First-principles data

Q: What does RPBE//rev-vdW-DF2 give for N loss from Ta(CH$_3$O)$_4$N* to give Ta(CH$_3$O)$_4$* and N* on N-terminated ε-TaN(10-11) (remark: the saddle has no imaginary mode on a rigid slab; the barrier may be too low, as DFT didn't follow the whole path)?
A: The E$_a$ from the adsorbed reactant is 0.95 eV.

Q: What does r2SCAN meta-GGA give for an In atom (bonded to 6 O; 3.76 Å from the defect) at an O vacancy holding two H (charge +2; as one H on metal and a hydroxyl; the missing O was bonded to 1 In and 3 Zn; nearest metals Zn at 1.9 Å, Zn at 2.0 Å, In at 2.2 Å, Zn at 2.2 Å and Zn at 2.8 Å) in a-InZnO (In:Zn = 1:2) (remark: not checked against measurements; a learned potential made the glass; without the cell's charged background, about 0.2 eV higher per unit of positive charge; with the core hole its sign may differ)?
A: The In 1s binding energy shift in the initial-state approximation, relative to the In mean in the pristine film is 0.03 eV and the defect-induced initial-state shift in the In 1s binding energy of the same atom is -0.02 eV.

Q: What does r²SCAN+rVV10 give for a shorted capacitor of polar (Pca21) ZrO2 (001) between Ru(0001) electrodes (8 cation planes thick, hcp Ru strained to fit the film, abrupt single-domain model, polarization counted from cubic fluorite, polarized from bottom to top, with one O moved from the film's outermost layer into the electrode at the top interface, one per 80 Å², neutral cell) (remark: not checked against measurements; the electrode is strained by up to 5.5%)?
A: The electron donation from the defect to the bottom electrode (BE) atoms by Bader partitioning is 0.06, the Bader electron transfer ΔN (defect → top-electrode atoms) is -0.26, the Bader charge of the displaced O is -0.94 e and the moved O depth into the electrode from its first metal plane is 0.66 Å.

Q: What does TASK on r²SCAN+rVV10 geometries give for a tetragonal-phase (P4mm) BaTiO$_3$ (001) capacitor with a SrO-ended SrRuO$_3$(001) lower electrode and a Pd(001) upper electrode, shorted (slab of 17 cation planes, TiO$_2$-terminated, cubic perovskite SrRuO$_3$ and fcc Pd strained to fit the film, sharp single-domain model, P directed toward the bottom interface) (remark: the same calculation in HSE06 missed its lab check; sensitive to spin; a band edge is near the Fermi level in r2SCAN+rVV10, so carriers may spill into the film)?
A: The electron SBH at the interface on the tail side of the polarization vector is 0.66 eV, the E$_C$ − E$_F$ at the interface that the polarisation points towards is 0.27 eV, the hole SBH at the interface on the tail side of the polarization vector is 1.95 eV and the hole barrier height for polarization directed toward the interface is 2.34 eV.

Q: What does HSE06 hybrid DFT give for the $\mathrm{Si_{Y}}$–$\mathrm{Zr_{Y}}$ center in cubic Y$_2$O$_3$ (Ia-3, #206) (charge +1, spin 1/2, on the Y site with 6 O at a mean 2.28 Å and the Y site with 6 O at a mean 2.28 Å, about C1 symmetry, nucleus: Si with 4 O at 1.66 to 1.69 Å, part of the defect, 3.84 Å from the atom with the most spin) (remark: this charge is never the stable one; the isotropic part lacks core polarization)?
A: The ²⁹Si principal hyperfine coupling constant (smallest in magnitude) is -20.8 MHz, the ²⁹Si principal hyperfine coupling constant (intermediate in magnitude) is -21.0 MHz and the silicon-29 hyperfine interaction along the principal axis of strongest coupling is -23.5 MHz.

Task: estimate the r²SCAN-D4//ωB97X-D3(BJ) result for the product complex of the gas-phase abstraction Ir(Me-amd)(CO)2 + NH2 → Ir(CH3NC(CH3)NCH2)(CO)2 + NH3 (doublet; Me-amd: N,N'-dimethylacetamidinate) (remark: not checked against measurements).
Answer: H(298 K) − ΣH(free reactants, 298 K) -117.8 kJ/mol

Q: What does RPBE//r²SCAN+rVV10 give for the reaction O-H* + InEt3 → O-InEt2* + C2H6 (first ligand exchange) on hydroxylated rutile SnO2(110), with 4.7 terminal OH and 4.7 bridging OH per nm² (1.29 nm² cell) (remark: not checked against measurements; charge probably enters the slab's conduction band, so it's sensitive to the k-mesh and method; sensitive to the slab's thickness)?
A: The E$_{ads}$ before reaction (negative = bound) is 0.34 eV.

Q: What does optB88-vdW//rev-vdW-DF2 give for the reaction Co(iPr-dad)2* → Co(CH3CH(CH3)NCHCNCH(CH3)CH3)(iPr-dad)* + H* on Co/Si-terminated CoSi(100) precovered with 10.2 H per nm² (1.56 nm² cell, iPr-dad: 1,4-diisopropyl-1,4-diazabutadiene) (remark: the same calculation in rev-vdW-DF2 missed its lab check on clean surfaces' barriers)?
A: The E$_a$ from the adsorbed reactant is 1.71 eV.

Task: estimate the r2SCAN meta-GGA result for an O atom (bonded to 2 In and 2 Ga; 2.85 Å from the defect) at an O vacancy holding two H (charge 0; as two H on metals; the missing O was bonded to 1 In and 2 Ga; nearest metals Ga at 1.9 Å, Ga at 2.0 Å, In at 2.5 Å, In at 3.1 Å and In at 3.3 Å) in a-InGaO (In:Ga = 2:1) (remark: not checked against measurements; a learned potential made the glass; with the core hole its sign may differ).
Answer: O 1s binding energy shift in the initial-state approximation, relative to the O mean in the pristine film -0.04 eV and defect-induced initial-state shift in the O 1s binding energy of the same atom 0.12 eV

Task: estimate the r²SCAN+rVV10//rev-vdW-DF2 result for the surface reaction MoO$_2$Br$_2$(ads) + Al(ads) → MoO$_2$Br(ads) + AlBr(ads) on Mo(110) bearing 14.3 preadsorbed Al per nm² (slab cell with a surface area of 1.12 nm²) (remark: the same calculation in rev-vdW-DF2 missed its lab check on clean surfaces' barriers; an adsorbed state may be short-lived; it may split as it lands).
Answer: transition-state energy relative to the separately adsorbed reactants 1.07 eV

Q: What does PBEsol ΔSCF on HSE06 geometries give for a Si atom (bonded to 4 Si at 2.36 to 2.39 Å; 5.6 Å from the defect's centre; 1.8 Å into the Si from the Si/SiO2 interface at the channel's upper face) at interstitial H (charge -1; 1.4 Å into the amorphous SiO2 from the Si/SiO2 interface at the channel's upper face) in a stack of HfO$_2$/SiO$_2$ (IL)/Si(001) (remark: atoms' shifts narrowly missed their lab check; one small model of the interface; the frozen core made Si's shifts 12% too large in test molecules)?
A: The ΔE$_B$(Si 2p) referenced to the mean E$_B$ inside the Si without the defect is -0.29 eV, the Si 2p binding energy shift due to initial-state effects, relative to the line averaged over the silicon interior before the defect is introduced is -0.40 eV and the Si 2p XPS shift, screening part (ref. average peak position inside defect-free silicon) is 0.11 eV.

Q: What does ωB97M-V/SMD//B3LYP-D4 give for the second transition state in the aqueous cleavage of the Ge-N bond of GeF3-NHGe(OH)3 (a cluster model of the oxidised surface of a nitride of Ge) by water (3 further explicit waters, in pure water, associative path; at this point: H transfer)?
A: The Ge-N WBO (bond to leaving group) is 0.82, the net atomic charge of the germanium centre from intrinsic atomic orbitals is 1.83 e and the IAO atomic charge on the departing N atom is -1.09 e.